Calculated properties

formula	space group	system	method	remark	result
amorphous InGaZnO4 generated with a cooling rate of 270 K/ps	-	O atom (of a hydroxyl; neighbours Zn at 2.04 Å (which has 5 O), In at 2.22 Å (6 O); H at 0.972 Å; 0.97 Å from the defect) at interstitial H (charge +1; as a hydroxyl; nearest metals Zn at 2.5 Å, Ga at 2.6 Å, In at 2.6 Å, Zn at 2.9 Å and In at 3.1 Å), 1 eV line broadening, absolute energy scale set by the measured peak of ZnO	r²SCAN with a full core hole	not checked against measurements; a learned potential made the glass	absolute height of the 1st of 2 peaks in the oxygen K-edge absorption spectrum 1.47 Mb; absolute height of the 2nd of 2 peaks in the oxygen K-edge absorption spectrum 0.93 Mb
180°-twisted heterobilayer of MgBr2 atop ZrSe2 with the stacking sequence AbC BaC	-	stacking sequence read from the bottom up, capital letters denote anions, lattice-matched by strain	HSE06-D3(BJ) on r²SCAN+rVV10 geometries	not checked against measurements	potential step ΔV (upper minus lower vacuum) 60.6 mV
GaN(0001) with 75 % F coverage relative to top-layer Ga	-	ligand transfer F* + AlCl(CH3)2 → CH3* + AlFCl(CH3), which hands CH3 to a top Ga atom (originally bonded to 3 N and 3 F), surface area of 1.40 nm² per cell	r²SCAN+rVV10	this method missed its lab check on barriers; a barrierless path may exist; a bond has opened before the start, over an unknown barrier; the polar slab has an unscreened field	ΔETS (relative to the separated reactants) -2.95 eV; activation energy of the reverse reaction, measured from the adsorbed products 1.52 eV
a-GaZnO (Ga:Zn = 5:1)	-	Ga atom (bonded to 4 O; 3.01 Å from the defect) at interstitial H (charge -1; as a hydroxyl; nearest metals Ga at 2.4 Å, Ga at 2.5 Å, Ga at 2.9 Å, Ga at 3.0 Å and Ga at 3.2 Å)	r2SCAN	such values missed their lab check; a learned potential made the glass; metals trap two of the electrons; includes a lasting rearrangement of the glass; the sign means little, as η is near 1	C_Q (e²qQ/h) of ⁷¹Ga -3.6 MHz; EFG asymmetry parameter η 0.96
β-Si3N4(0001) with 6.0 NH2 and 6.0 NH per nm²	-	reaction N-Zr(NH2)2(NMe2)* + NH3 → N-Zr(NH2)3* + HNMe2 (co-reactant's ligand exchange; following N-H* + Zr(NMe2)4 → N-Zr(NMe2)3* + HNMe2 and then N-Zr(NMe2)3* + NH3 → N-Zr(NH2)(NMe2)2* + HNMe2 and then N-Zr(NH2)(NMe2)2* + NH3 → N-Zr(NH2)2(NMe2)* + HNMe2; the grafted Zr is bonded to one N, one NH and one NH2 of the surface), 1.50 nm² cell	transition-state theory on RPBE//r²SCAN+rVV10	r2SCAN+rVV10 missed its lab check on barriers	log10 of the rate constant (s⁻¹) for reaction from the adsorbed state at 300 °C 3.7; log10 of the rate constant (s⁻¹) for reaction from the adsorbed state at 400 °C 5.0
amorphous phase of In-Ga-Zn-O with 1:4:1 cation stoichiometry	-	O atom (bonded to 3 Ga; 2.75 Å from the defect) (the lower in coupling of 2 such) at interstitial H (charge -1; as H on metal; nearest metals Ga at 1.7 Å, Zn at 1.8 Å, Ga at 2.8 Å, Ga at 3.0 Å and Ga at 3.1 Å)	r2SCAN	such values missed their lab check; a learned potential made the glass; usually not the lowest form at this charge	¹⁷O QCC (C_Q) -5.95 MHz; EFG asymmetry parameter η 0.76
unpassivated (10-10) face of wurtzite ZnO	-	ordered monolayer of the phosphonic acid C10H6F17O3P (R-PO(OH)2 → RPO3H* + H*, R = 1H,1H,2H,2H-perfluorodecyl, H* on a surface anion), coverage 1.99 molecules nm⁻², 1 per surface cell	optB88-vdW on rev-vdW-DF2 geometries	not checked against measurements	energy of reaction per attached molecule starting from the unfunctionalised substrate and the gas (negative if downhill) -4.38 eV
beta-Ga2O3	-	iridium atom occupying a gallium lattice site, charge +1, spin 1/2, on the Ga site with 6 O at a mean 2.00 Å, about Cs symmetry, nucleus: Ga with 6 O at 1.92 to 2.10 Å, 3.1 Å from the atom with the most spin, mean of 2 alike	HSE06	the isotropic part lacks core polarization	Fermi contact term for ⁶⁹Ga -9.23 MHz; ⁶⁹Ga anisotropic hyperfine parameter b (A∥ = a + 2b) 0.42 MHz
SiC	F-43m	uniaxial strain ⊥ (110), zero transverse strain	PBEsol	-	true tensile stress at 18% strain 51.9 GPa; true tensile stress at 21% strain 54.4 GPa; true tensile stress at 24% strain 55.6 GPa; true tensile stress at 27% strain 55.7 GPa; true tensile stress at 30% strain 55.0 GPa; true tensile stress at 33% strain 53.8 GPa
NH3 adsorbed on the Ir(211) surface with 1.6 preadsorbed EtCp ligands per nm²	-	in-plane cell area 1.82 nm²	r²SCAN+rVV10//rev-vdW-DF2	the same calculation in rev-vdW-DF2 missed its lab check on clean surfaces; the clean surface's cell may differ in width	change in E_ads with respect to the pristine surface (positive = less strongly bound) 0.34 eV
the reactant complex of the gas-phase protolysis RhCl2F + HF → RhClF2 + HCl	-	triplet	PW6B95-D3(BJ)//ωB97X-D3(BJ)	not checked against measurements	enthalpy relative to the separated reactants at 298 K -39.6 kJ/mol
product complex for the gas-phase silylation reaction WOF4 + SiHCl3 → WO(SiCl3)F3 + HF	-	multiplicity: singlet	ωB97X-D3(BJ)	-	entropy minus the summed entropies of the isolated reactants, all at 1 bar and 298 K -148.5 J/(mol K); Hirshfeld fragment charge (first reactant) -0.14 e
hafnium oxide HfO2	Pca21	complex formed by an oxygen vacancy defect and a fluorine atom occupying an oxygen lattice site, charge 0, spin 1/2, on the O site with 3 Hf at a mean 2.10 Å and the O site with 4 Hf at a mean 2.18 Å, about C1 symmetry, nucleus: F with 3 Hf at 2.13 to 2.33 Å, part of the defect, 2.33 Å from the atom with the most spin	HSE06	the electron may be partly the host's own	local spin population from Voronoi analysis 0.054 electrons; atomic s spin population ρs (PAW sphere) 0.001 electrons; PAW-sphere p spin population of the atom 0.008 electrons
the reaction Rh(MeCp)* → Rh(cyclo[C(CH2)CHCHCHCH])* + H* on Rh(211) precovered with 5.6 O per nm²	-	1.07 nm² cell	harmonic transition-state theory on rev-vdW-DF2	this method missed its lab check on clean surfaces' barriers; the search may have missed a lower arrangement of the layer	log10 of the forward rate constant in s⁻¹ at 200 °C 4.8; log10 of the forward rate constant in s⁻¹ at 300 °C 6.1; log10 of the forward rate constant in s⁻¹ at 400 °C 7.0; log₁₀(k_−1/s⁻¹), reverse step, per site with θ = 1 for each reacting adsorbate, T = 300 °C 4.5
gaseous SnCl3(hfac)	-	name: trichloro(hexafluoroacetylacetonato)tin	G0W0@ωB97X-D3(BJ)//ωB97X-D3(BJ)	not checked against measurements	negative of the energy of occupied level 8 relative to vacuum, counted from the highest, degenerate levels grouped 13.8 eV; negative of the energy of occupied level 9 relative to vacuum, counted from the highest, degenerate levels grouped 14.1 eV; negative of the energy of occupied level 10 relative to vacuum, counted from the highest, degenerate levels grouped 15.4 eV; negative of the energy of occupied level 11 relative to vacuum, counted from the highest, degenerate levels grouped 15.7 eV; negative of the energy of occupied level 12 relative to vacuum, counted from the highest, degenerate levels grouped 16.1 eV; negative of the energy of occupied level 13 relative to vacuum, counted from the highest, degenerate levels grouped 16.4 eV
Al(C2H5)3(a) → Al(C2H5)2(a) + C2H5(a), CoAl(110), Al/Co termination	-	-	optB88-vdW//rev-vdW-DF2	the same calculation in rev-vdW-DF2 missed its lab check; no saddle, as the path falls straight to the products	proposed-path barrier height above the adsorbed initial state 0.05 eV
the reaction Ru(CH2CHCH2)2(cod)* → Ru(CH2CHCH2)2* + cod* on Ru(0001) precovered with 7.5 NH per nm²	-	1.59 nm² cell, cod: 1,5-cyclooctadiene	r²SCAN+rVV10//rev-vdW-DF2	the same calculation in rev-vdW-DF2 missed its lab check on clean surfaces' barriers; the layer has a lower arrangement that the search missed; it binds differently on the clean surface; the clean surface's value is doubtful	change in apparent activation energy relative to the clean surface, both measured from the gas phase 1.79 eV
an O vacancy with added 2 H near the interface of amorphous ZrO2 on amorphous Al2O3	-	0.1 Å into the amorphous Al2O3 from interface 1	HISS	one site in one model; one charge is only metastable; the glass itself may hold the carrier; the same calculation in HSE06 missed its lab check	thermodynamic transition level ε(-1/-2) relative to the valence band maximum of amorphous ZrO2 5.91 eV
gas-phase reaction BMe2(SiCl3) → BMe2 + SiCl3	-	-	a collision-limit estimate on ωB97M(2)//PBE0-D3(BJ)	not checked against measurements	log10 of the upper-bound first-order rate constant (s⁻¹) in the high-pressure limit at 200 °C -22.2; log10 of the upper-bound first-order rate constant (s⁻¹) in the high-pressure limit at 300 °C -14.9; log10 of the upper-bound first-order rate constant (s⁻¹) in the high-pressure limit at 400 °C -9.8
surface reaction SiHCl3* → SiHCl2* + Cl* on the silicon-terminated (111) face of C54-phase TiSi2 at an initial CH3CH(CH3)O coverage of 4.4 per nm²	-	in-plane cell area 1.36 nm²	rev-vdW-DF2	this method missed its lab check on clean surfaces' barriers; the surface itself rearranges; the layer rearranges into a higher form than its reference, and a lower one may exist; an adsorbed state may be short-lived; the layer has a lower arrangement that the search missed; counts from the reactant's rearranged layer; the search may have missed a lower arrangement of the layer; the barrier may be too low, as DFT didn't follow the whole path; a lower path may have been missed	reverse activation barrier from the separately adsorbed products 0.91 eV
amorphous phase of In-Ga-Zn-O with 2:1:3 cation stoichiometry	-	O atom (bonded to 1 In and 2 Zn; 3.29 Å from the defect) at interstitial H (charge -1; as a hydroxyl; nearest metals Zn at 2.5 Å, Ga at 2.7 Å, Zn at 2.7 Å, In at 2.9 Å and In at 2.9 Å)	HSE06 on r²SCAN geometries	such values missed their lab check; a learned potential made the glass; it may ionize in a larger cell; metals trap two of the electrons, and in HSE06 such forms are almost never as stable as charge +1; includes a lasting rearrangement of the glass	¹⁷O QCC (C_Q) 3.45 MHz
reaction Al(C2H5)2* + RuCl4* → Al(C2H5)2Cl* + RuCl3* on the Al/Ru-terminated RuAl(110) surface	-	-	optB88-vdW//rev-vdW-DF2	the same calculation in rev-vdW-DF2 missed its lab check	barrier height from the separately adsorbed reactants 0.55 eV
a-InGaO (In:Ga = 1:1)	-	O atom (bonded to 2 In and 1 Ga at 1.80 to 2.24 Å), pristine structure from quench run 7	r2SCAN	such values missed their lab check; a learned potential made the glass	¹⁷O QCC (C_Q) 4.75 MHz; EFG asymmetry parameter η 0.21
oxygen interstitial defect in amorphous In-Ga-Zn oxide of metal composition In:Ga:Zn = 1:3:6	-	site where the 0 charge state forms a peroxide anion, one O coordinated to three Zn at 1.92, 1.95 and 2.24 Å, the other to two Zn at 1.98 and 2.10 Å	HISS	a learned potential made the glass; not checked against measurements, and a related check on crystals missed; a single hole may be bound too weakly; one site in one model; includes a lasting rearrangement of the glass	effective Hubbard correlation energy U of the defect -0.03 eV
S-for-Co substitution at the B20 CoSi(001)‖bcc-Ta(110) coincidence interface	-	A = 1.15 nm² per solute, coincidence lattice of 6:15 surface meshes, azimuthal rotation 1°, Ta strained by 2.7% and -3.2%	RPBE	not checked against measurements; an idealized interface, with no sites tried inside the Ta; a lower, rearranged form isn't counted; the interface was relaxed in a higher electronic state; the solute relaxes over 1 Å off that site	E_seg at the most stable segregation site, relative to a substitutional site in bulk CoSi (negative if bound) -3.92 eV
the aqueous cleavage of the Al-O bond of AlF2(H2O)-OAl(OH)2(H2O) (a cluster model of Al2O3) by acid hydrolysis with H3O⁺	-	3 further explicit waters, etchant at 1 mol/L, hydrolysis	ωB97M-V/SMD//B3LYP-D4	this method missed its lab check; the change with temperature is unreliable; the metal has fewer neighbors than in many solids, so may react far more easily than its film; the metal may hold too few waters; ωB97M-V's barriers on metals are below measured ones; forms with a further bridge, which can be much lower, were left out	Gibbs free energy barrier at 80 °C (largest rise from the reactants or any preceding minimum) 42.4 kJ/mol; log10(k_Eyring/s⁻¹) per bond at 80 °C with 1 mol/L etchant 6.6; Gibbs free energy barrier at 160 °C (largest rise from the reactants or any preceding minimum) 43.0 kJ/mol; log10(k_Eyring/s⁻¹) per bond at 160 °C with 1 mol/L etchant 7.8
fluorine interstitial near the heterointerface of an amorphous HfO2 film on amorphous In3GaZn2O8	-	depth of 0.6 Å in amorphous HfO2 from interface 2, 1 Hf neighbor(s) in charge state +1, 2 Hf neighbor(s) in charge state -1	TASK	one site in one model; a metastable level in HSE06; includes a wider rearrangement of the stack; not converged with the cell's size; the same calculation in HSE06 missed its lab check	thermodynamic transition level ε(0/-1) relative to the valence band maximum of amorphous In3GaZn2O8 0.21 eV
rutile GeO2	P42/mnm	Sr on Ge's site, with the pure elements as reservoirs	r²SCAN with HSE06 band edges	not converged with the cell's size; not checked against measurements	formation energy with the Fermi level at midgap 4.24 eV; favoured charge state with the Fermi energy at the middle of the band gap -2 e
intermetallic Pt2Al3	P-3m1	suspended (10-10)-oriented film, 2.99 nm in thickness,, atomic layers: 25, termination: Al on both faces	PBEsol + non-self-consistent spin-orbit coupling on rescaled r²SCAN geometries	-	Fermi-level DOS per atom 0.164 states/(eV atom)
dimerized Si(100) slab (2×1 reconstruction, one terminal H per dimer atom)	-	band of the skeletal bend at N bonded to two C and Hf (mixed with the skeletal bend at Hf bonded to five C, two N and Si; motion of the slab's own bonds; 2 modes per cell) at the reacting site after the step Si-H* + HfCp(NMe2)3 → Si-Hf(C5H5)(NMe2)2* + HNMe2, in-plane cell area of 1.2 nm²	PBEsol	not checked against measurements; the product may have lower forms; less sure, as it couples to atoms that were held	surface-normal component of the infrared intensity per cell 0.9 km/mol
amorphous Ga-Zn oxide (Ga:Zn = 1:2)	-	O atom (neighbours Ga at 1.86 Å (which has 5 O), Zn at 1.95 Å (4 O), Zn at 1.97 Å (4 O), Zn at 2.05 Å (4 O)), defect-free, quenched sample 6, 1 eV broadening, energy scale calibrated to ZnO's measured peak	r²SCAN with half a core hole	not checked against measurements; a learned potential made the glass	absolute height of the 1st of 2 peaks in the oxygen K-edge absorption spectrum 2.03 Mb; absolute height of the 2nd of 2 peaks in the oxygen K-edge absorption spectrum 0.79 Mb
SiH3 adsorbed at 4.0 PF3 nm⁻² precoverage on the Si-terminated tetragonal MoSi2(112) surface	-	in-plane cell area 1.24 nm²	rev-vdW-DF2	the surface itself rearranges; the layer rearranges into a lower form than its reference; an adsorbed state may be short-lived; the layer has a lower arrangement that the search missed; the search may have missed a lower arrangement of the layer	net Bader charge of the adsorbate 0.11 e; adsorption-induced work function change -0.11 eV; top harmonic vibrational frequency of the adsorbed species 2174 1/cm